First-principles data

## ordered W₀.₅Mo₀.₅Te₂ [Cm, no. 8], 2D sheet, 1-layer-thick film
r2SCAN results
electron affinity: 3.77 eV

## AlTaN2O [Cc], (010) surface, 12.2 Å film
PBE results
electron affinity: 3.75 eV

## PbHCl [P6₃/mmc, no. 194], (11-20)-oriented surface, film 5.9 angstroms in thickness
PBEsol results
electron affinity: 3.64 eV

## ordered W₀.₅Mo₀.₅S₂ [Pmma, no. 51], 2D sheet, thickness of 2 layers
PBE0@PBE results
electron affinity: 3.49 eV

## Mg3SSe2 [P-3m1], (10-10) surface, 9.8 Å film
PBEsol results
electron affinity: 3.71 eV

## calcium chloride [Fm-3m, no. 225], (111)-oriented surface, film 3.8 angstroms in thickness
r2SCAN results
electron affinity: 2.01 eV

## CaMgSi [Pnma], (001) surface, 8.2 Å film
PBE results
electron affinity: 2.47 eV

## Sn2Pt2S7Se [Cm], sheet, 1 layer
PBEsol results
remark: doubtful
electron affinity: 4.78 eV

## Cd₃F₂Br₄ [I4/mmm, no. 139], (100)-oriented surface, film 11.9 angstroms in thickness
LDA results
electron affinity: 5.11 eV

## β-Si3N4 [P63/m], (0001) surface, 4.4 Å film
HSE06@PBE results
electron affinity: 4.15 eV
measured: Si3N4 (amorphous): electron affinity 2 eV

## InGaAl2S6 [Cm], (010) surface, 7.4 Å film
HSE06@PBE results
electron affinity: 4.39 eV

## Ge₃Si₂C [Imm2, no. 44], (100)-oriented surface, film 3.6 angstroms in thickness
PBEsol results
electron affinity: 4.39 eV

## rutile titanium dioxide [P4₂/mnm, no. 136], (100)-oriented surface, film 11.5 angstroms in thickness
PBEsol results
electron affinity: 5.59 eV
measured: TiO2 (rutile, P42/mnm): electron affinity 4 eV

## Janus PtSSe, 2D sheet, thickness of 4 layers
rev-vdW-DF2 results
remark: doubtful
electron affinity: 5.89 eV

## lead(II) oxide [P4/nmm, no. 129], 2D sheet, thickness of 2 layers
LDA results
electron affinity: 2.65 eV

## ordered ZnSe₀.₈Te₀.₂ [I-4m2, no. 119], (100)-oriented surface, film 4.1 angstroms in thickness
BLYP+D3(BJ) results
electron affinity: 2.87 eV

## PbMgSe₂ [R-3m, no. 166], (11-20)-oriented surface, film 8.1 angstroms in thickness
r2SCAN results
electron affinity: 3.19 eV

## ordered InSe₀.₅S₀.₅ [R3m, no. 160], 2D sheet, 1-layer-thick film
PBE+D3(BJ) results
remark: doubtful
electron affinity: 4.37 eV

## ordered InTe₀.₅Se₀.₅, 2D sheet
revPBE results
remark: doubtful
electron affinity: 4.22 eV

## In2AlP2Sb [Imm2], (010) surface, 4.3 Å film
HSE06 results
electron affinity: 3.25 eV

## 3R-molybdenum disulfide [R3m, no. 160], 2D sheet, thickness of 3 layers
HSE06@PBE results
remark: doubtful
electron affinity: 3.82 eV
measured: MoS2 (P63/mmc): electron affinity 4 eV

## hafnium silicate [I4₁/amd, no. 141], (110)-oriented surface, film 4.6 angstroms in thickness
PW91 results
electron affinity: 3.85 eV

## rutile ZnF2 [P42/mnm], (110) surface, 6.7 Å film
WC results
electron affinity: 4.88 eV

## molybdenum diselenide, 2D sheet, biaxially strained in-plane by -1%
vdW-DF2 results
electron affinity: 4.07 eV